Simulation summary

Crystal & Case & Functional & Remark & a$_{iso}$(⁶⁷Zn) [MHz] & Axial hyperfine parameter b(⁶⁷Zn) (where A∥ = a + 2b) [MHz] \\
\hline
ZnO (zinc monoxide) & Cu replacing Zn (CuZn), charge 0, spin 1/2, about Cs symmetry, nucleus: Zn with 4 O at 1.96 to 1.99 Å, 3.17 Å from the atom with the most spin, mean of 2 alike & HSE & its structure isn't quite that of the measured centre; the isotropic part lacks core polarization & -1.52 & -0.25 \\